Task: estimate the r2SCAN+rVV10 result for TiWCN (P3).
Answer: density of states within about 0.4 eV of the Fermi level 0.329 states/eV per atom

Task: estimate the DFT (r2SCAN) result for a film, in (101) orientation, of Co2PtNi2Al5 (thickness: approx. 8 Å, indexing: ordered cell) (remark: doubtful).
Answer: work function 4.21 eV

Task: estimate the SevenNet-l3i5 (machine-learned potential) result for YAuAgIn (Imm2).
Answer: shear modulus (Hill average) 14.47 GPa, Young's modulus (Hill average) 41.15 GPa, Poisson's ratio (Hill average) 0.422, longitudinal speed of sound in a polycrystal 3.298 km/s, transverse speed of sound in a polycrystal 1.210 km/s and elastic Debye temperature 147.4 K

Q: What does DFT (PBEsol) give for BaRh2In (R-3m)?
A: The bulk modulus is 68 GPa.